Calculated properties

Q: What does rev-vdW-DF2 give for CO on C-precovered Mo(110) (8.9 C/nm²) (in-plane cell area 1.12 nm²) (remark: the surface itself rearranges; the layer rearranges into a higher form than its reference, and a lower one may exist; the layer has a lower arrangement that the search missed; may include a further rebuilding of the surface)?
A: The d(C_ads–Mo_surf), shortest is 2.08 Å, the d(O_ads–Mo_surf), shortest is 2.02 Å and the intra-adsorbate C–O bond length is 1.32 Å.